DFT results

compound & space group & system & functional & remark & result \\
\hline
Zn3CdS4 & P-43m & - & MACE-MPA-0 (machine-learned potential) & - & mixing enthalpy with respect to F-43m CdS and F-43m ZnS 15.95 meV per atom \\
SnSb2Te4 & R-3m & two-dimensional (2D) nanosheet, 2 layers & rev-vdW-DF2 & doubtful & cleaving energy 0.38 J/m2 \\
GaIn2ScO6 & R3 & - & PBE & - & density ρ 6.026 g/cm3; average nearest-neighbor distance 2.070 Å; unit cell dimension a 5.407 Å; lattice constant c 14.38 Å; average distance d_avg from In to the 6 nearest atoms 2.217 Å; average distance d_avg from Ga to the 6 nearest atoms 2.058 Å \\
GST-124 (GeSb2Te4) & R3m & two-dimensional (2D) nanosheet, 2 layers & LAK & doubtful & ionization potential 5.17 eV \\